Computed values

According to harmonic transition-state theory on RPBE//rev-vdW-DF2, HCOOH(ads) → HCOO(ads) + H(ads) on Ir(111) at a CH$_{2}$CHCH$_{2}$ precoverage of 2.9 nm⁻² (lateral cell area: 1.03 nm²) (remark: any barrier to entering the layer is left out) has a log10 of the reactive sticking probability at 300 °C, assuming no blocking by the layer of -7.8.

At the HSE06 on r2SCAN+rVV10 geometries level, tetragonal P42/nmc Hf$_{0.5}$Zr$_{0.5}$O$_{2}$ with Ag substituting 6.25% of the cation sites and charge-compensating vacancies on 4.69% of the O sites (fully relaxed, single Hf$_{15}$Zr$_{15}$Ag$_{2}$O$_{61}$ SQS) (remark: the same calculation in r2SCAN+rVV10 missed its lab check; the tetragonal cell is distorted, and is tetragonal only on average) shows a total energy relative to the ferroelectric orthorhombic phase (Pca21) of -21.9 meV per formula unit.

According to LDA on r2SCAN+rVV10 geometries, the 6-cation-layer rutile (P42/mnm) GeO$_{2}$(101) slab in vacuum (pristine surfaces, 2D lattice optimized, areas of the initial as-cut cell) (remark: not checked against measurements) has a surface energy per unit area (mean of both faces) of 1.9 J m-2, an energy with the rutile-structured bulk (P42/mnm) taken as zero of 453.3 meV per cation and an unsigned vacuum potential jump ΔV$_{vac}$ between opposite faces of 0.00 eV.

At the optB86b-vdW on r2SCAN geometries level, migration of the Mn interstitial in cubic trimolybdenum silicide (No. 223) shows a transition-state manganese magnetic moment of 0 Bohr magnetons.

At the r2SCAN+rVV10//rev-vdW-DF2 level, single Cu atom adsorbed on θ-CuAl$_{2}$(001) (Al termination) bearing 6.8 preadsorbed I per nm² (lateral cell area: 1.46 nm²) (remark: the same calculation in rev-vdW-DF2 missed its lab check on clean surfaces; the surface itself rearranges; an adsorbed atom has sunk below the surface; an adsorbed state may be short-lived) shows a ΔE$_{form}$ vs. Cu(s) of -0.19 eV and a weakening of adsorption relative to the clean surface (positive if weaker) of -0.59 eV.

At the DFT-HSE06 level, N$_{\mathrm{P}}$-H$_{\mathrm{i}}$ in 3C-gallium phosphide (charge 0, spin 1/2, about C3v symmetry, nucleus: P with 4 Ga at 2.36 Å, 4.32 Å from the atom with the most spin, mean of 3 alike) (remark: the isotropic part lacks core polarization) shows an A$_{iso}$(³¹P) of -3.39 MHz and a b(³¹P) (A∥ = a + 2b) of 0.39 MHz.

At the DFT-r2SCAN level, Ti at the coincidence-site interface joining Ir(111) to TiN(001) (preferred site, area per solute 1.02 nm², surface cell ratio 16:11, relative rotation 4.3°, residual TiN strain 3.6% / 0.3%) (remark: an idealized interface, with no sites tried inside the TiN) shows a shortest Ti-N distance from the solute of 2.16 Å, a shortest Ti-Ir distance from the solute of 2.70 Å, a Ti solute charge from Bader analysis of 1.65 e, a Hirshfeld spin moment of the Ti solute of 0.00 Bohr magnetons and an atomic volume of the Ti solute (Voronoi) of 14.4 Å^3.

According to DFT-HSE06, F on O's site next to N on O's site in rhombohedral LaAlO3 (R-3c) (in its lowest form at each charge) (remark: rough, as the host's stress is far from linear; not checked against measurements) has an algebraically smallest eigenvalue of P$_{ij}$, the elastic dipole tensor, in the 0 charge state (positive if the crystal expands) of 1.1 eV, a P$_{2}$ (q = 0), elastic dipole tensor eigenvalue with P$_{1}$ ≤ P$_{2}$ ≤ P$_{3}$ (positive for expansion) of 2.9 eV and a largest principal value of the elastic dipole tensor in charge state 0 (positive for lattice expansion) of 8.3 eV.

According to one-shot HSE06 on r2SCAN+rVV10 orbitals and geometries, a free-standing (111) film of 10 cation layers cut from polar orthorhombic (Pca21) Hf0.5Zr0.5O2 (polar axis c, Hf and Zr in alternate planes, bare) (remark: not checked against measurements; the k-mesh can miss a band edge) has an ionization potential (IP) on the positive-polarization side of 3.99 eV, an ionization energy of the negative polar surface of 7.96 eV, an electron affinity (positive polarization face) of 2.03 eV, a χ (P⁻ surface) of 5.99 eV and a computed energy gap (counting any surface states) of 2.0 eV.

According to harmonic transition-state theory on RPBE//rev-vdW-DF2, dissociation of adsorbed HI into adsorbed H and I on Si-terminated ZrSi$_{2}$(021), lattice axes ordered c < a < b (remark: the saddle is mainly another motion than the bond's breaking) has a log10 k$_{f}$(200 °C) in s⁻¹ of 11.0, a log10 k$_{f}$(300 °C) in s⁻¹ of 11.3, a log10 k$_{f}$(400 °C) in s⁻¹ of 11.6, a log10 k$_{b}$ (s⁻¹ per site, unit coverages) at 300 °C of -4.0 and a log10 γ at 300 °C, γ = reaction probability per gas-surface collision of -4.1.

At the HSE06 on r2SCAN geometries level, a Zn atom (bonded to 4 O at 1.94 to 2.05 Å) (the higher in coupling of 2 such) in amorphous indium gallium zinc oxide with an atomic ratio of In:Ga:Zn = 1:3:6 (non-defective cell, melt-quench realization 7) (remark: such values missed their lab check; a learned potential made the glass) shows a ⁶⁷Zn NMR quadrupolar coupling parameter C_Q of 11.6 MHz.

According to DD-r2SCAN, an In$_{\mathrm{P}}$ center in zinc blende indium phosphide (No. 216) (spin magnetic moments of 0 and 1 μB in charge states +4 and +3, respectively) (remark: one charge is never the lowest (negative U)) has a transition level (4+/3+) above E$_{v}$ of 0.29 eV and a transition level (4+/3+) below E$_{c}$ of 1.19 eV.